Calculated properties

Task: estimate the r2SCAN meta-GGA result for S4VW (Pmma, no. 51).
Answer: average DOS within approximately ±0.4 eV of the Fermi level 0.447 states/eV per atom

Q: What does r²SCAN+D3(BJ) give for TaPt<sub>4</sub>Se<sub>7</sub>Te<sub>3</sub> (No. 156)?
A: The average DOS within approximately ±0.4 eV of the Fermi level is 0.325 states/eV per atom.

Task: estimate the DFT (PBEsol) result for LaZrNbN<sub>3</sub> (No. 11).
Answer: average DOS within approximately ±0.4 eV of the Fermi level 0.341 states/eV per atom, G<sub>Hill</sub> 121.9 GPa, E<sub>Hill</sub> 309.4 GPa, Poisson's ratio (Hill) 0.269, longitudinal sound speed in the polycrystalline material 7.067 km/s and transverse elastic wave velocity in the polycrystal 3.974 km/s

Q: What does HSE06 hybrid DFT give for a neutral interstitial H atom in UAsS (No. 129) (24-atom supercell)?
A: The average DOS within approximately ±0.4 eV of the Fermi level is 0.324 states/eV per atom, the near-E<sub>F</sub> spin polarization is 49.86 %, the total magnetization of the cell is 20 μ_B and the largest local magnetic moment (spin contribution) is 2.096 μ_B.

Task: estimate the optB88-vdW result for L12 NbRu3 (Pm-3m).
Answer: average DOS within approximately ±0.4 eV of the Fermi level 1.105 states/eV per atom

Task: estimate the HSE06 hybrid DFT result for a neutral Zr interstitial in Sc6ZrSe8 (I4/mmm) (30-atom cell).
Answer: average DOS within approximately ±0.4 eV of the Fermi level 0.379 states/eV per atom

Q: What does DFT (PBEsol) give for a neutral O interstitial in Pt3Ni5 (Cmmm) (32-atom cell)?
A: The average DOS within approximately ±0.4 eV of the Fermi level is 1.507 states/eV per atom, the near-E<sub>F</sub> spin polarization is -38.75 % and the largest local magnetic moment (spin contribution) is 0.702 μ_B.

Task: estimate the r²SCAN+SOC result for SrMgInAl<sub>2</sub> (No. 44).
Answer: average DOS within approximately ±0.4 eV of the Fermi level 0.267 states/eV per atom

Q: What does HSEsol give for the neutral Pd vacancy (site 3 of 3) in ordered LaPd<sub>2</sub>Ga<sub>1.5</sub>Al<sub>0.5</sub> (No. 115) (30-atom supercell)?
A: The average DOS within approximately ±0.4 eV of the Fermi level is 0.563 states/eV per atom.

Task: estimate the DFT-LDA result for a substitutional Cd impurity at the Ag site (next to 8 Ag and 4 Sn) in Ag<sub>7</sub>In<sub>2</sub>Ga<sub>2</sub>Sn (No. 65) (substituted fraction x = 1/14).
Answer: average DOS within approximately ±0.4 eV of the Fermi level 0.314 states/eV per atom

Q: What does HSE06 hybrid DFT give for a substitutional O impurity at the S site (3-fold site) in Bi<sub>5</sub>S<sub>8</sub> (No. 216) (substituted fraction x = 1/16) (remark: doubtful: the cells may differ in a second way, such as a distortion that only some of them made, so their differences needn't come from the stated change)?
A: The average DOS within approximately ±0.4 eV of the Fermi level is 0.091 states/eV per atom.

Q: What does r²SCAN-L give for Fe<sub>4</sub>Co<sub>3</sub>Ni<sub>9</sub> (No. 166)?
A: The average DOS within approximately ±0.4 eV of the Fermi level is 0.700 states/eV per atom, the near-E<sub>F</sub> spin polarization is -56.41 % and the largest local magnetic moment (spin contribution) is 2.905 μ_B.

Task: estimate the BEEF-vdW result for a substitutional Nb impurity at the Au site in A15 Ta<sub>3</sub>Au (12.5% Nb substitution).
Answer: average DOS within approximately ±0.4 eV of the Fermi level 1.043 states/eV per atom

Task: estimate the HSE06 hybrid DFT result for a neutral V-on-Al antisite in VCuAl (I4mm) (27-atom cell).
Answer: average DOS within approximately ±0.4 eV of the Fermi level 0.425 states/eV per atom

Q: What does DFT (PBEsol) give for a neutral Pd-on-Au antisite defect in Pd<sub>2</sub>AuSn (No. 123) (32-atom supercell)?
A: The average DOS within approximately ±0.4 eV of the Fermi level is 0.490 states/eV per atom.

Q: What does optB88-vdW give for Ti2MoBi (P4/mmm)?
A: The average DOS within approximately ±0.4 eV of the Fermi level is 0.775 states/eV per atom.

Task: estimate the vdW-DF result for Au substituting for Ir in IrCoCu2Al6 (P3m1) (1 in 4).
Answer: average DOS within approximately ±0.4 eV of the Fermi level 0.250 states/eV per atom

Q: What does HSE06 hybrid DFT give for Ba2Pd3Ga4Sn (C222)?
A: The average DOS within approximately ±0.4 eV of the Fermi level is 0.452 states/eV per atom.

Q: What does HSE06 hybrid DFT give for a substitutional Fe impurity at the Si site in Ru<sub>2</sub>Si (No. 62) (substituted fraction x = 1/8)?
A: The average DOS within approximately ±0.4 eV of the Fermi level is 0.462 states/eV per atom.

Q: What does DFT (PBEsol) give for Sc<sub>14</sub>Hf<sub>14</sub>Ir<sub>19</sub>Pd<sub>2</sub> (No. 1) (far configuration)?
A: The average DOS within approximately ±0.4 eV of the Fermi level is 0.456 states/eV per atom.

Q: What does vdW-DF-C09 give for a neutral Ag-on-Co antisite (next to 3 Ag, 8 Co and 1 Cu) in Co6AgCu (C2/m) (32-atom cell)?
A: The average DOS within approximately ±0.4 eV of the Fermi level is 1.150 states/eV per atom, the near-E<sub>F</sub> spin polarization is -69.89 %, the total magnetization of the cell is 37.25 μ_B and the largest local magnetic moment (spin contribution) is 1.615 μ_B.

Task: estimate the r²SCAN+rVV10 result for the neutral Ir vacancy in IrNiSe<sub>4</sub> (No. 12) (36-atom supercell).
Answer: average DOS within approximately ±0.4 eV of the Fermi level 0.417 states/eV per atom

Task: estimate the DFT-LDA result for a substitutional Ga impurity at the Zn site (6-fold site) in Cu<sub>2</sub>ZnO<sub>4</sub> (No. 160) (substituted fraction x = 1/4).
Answer: average DOS within approximately ±0.4 eV of the Fermi level 0.762 states/eV per atom

Task: estimate the DFT (PBEsol) result for gamma-Nb4N3 (I4/mmm).
Answer: average DOS within approximately ±0.4 eV of the Fermi level 0.401 states/eV per atom

Task: estimate the r²SCAN+SOC result for the neutral La vacancy in La<sub>2</sub>Sc<sub>2</sub>Bi<sub>2</sub>P (No. 139) (35-atom supercell).
Answer: average DOS within approximately ±0.4 eV of the Fermi level 0.763 states/eV per atom

Task: estimate the DFT (PBEsol) result for Pd<sub>3</sub>AuBi<sub>2</sub>Sb<sub>6</sub> (No. 148).
Answer: average DOS within approximately ±0.4 eV of the Fermi level 0.409 states/eV per atom

Q: What does DFT (PBEsol) give for Y<sub>9</sub>In<sub>3</sub>O<sub>2</sub> (No. 164)?
A: The average DOS within approximately ±0.4 eV of the Fermi level is 0.769 states/eV per atom.

Q: What does SCAN+rVV10 give for BaMg<sub>2</sub>PtAg (No. 42)?
A: The average DOS within approximately ±0.4 eV of the Fermi level is 0.419 states/eV per atom.

Task: estimate the r2SCAN meta-GGA result for MgZr<sub>3</sub>C<sub>2</sub> (No. 194).
Answer: average DOS within approximately ±0.4 eV of the Fermi level 0.515 states/eV per atom

Task: estimate the DFT-LDA result for NbRu2Al (Fm-3m).
Answer: average DOS within approximately ±0.4 eV of the Fermi level 0.129 states/eV per atom

Task: estimate the r2SCAN meta-GGA result for Fe6Pd8CoNi (Cmmm).
Answer: average DOS within approximately ±0.4 eV of the Fermi level 0.582 states/eV per atom, near-E<sub>F</sub> spin polarization -57.55 % and largest local magnetic moment (spin contribution) 3.328 μ_B

Q: What does r2SCAN meta-GGA give for a substitutional Pt impurity at the Au site in ordered Mg<sub>1.5</sub>Zn<sub>0.5</sub>Au (No. 123) (substituted fraction x = 1/16)?
A: The average DOS within approximately ±0.4 eV of the Fermi level is 0.262 states/eV per atom.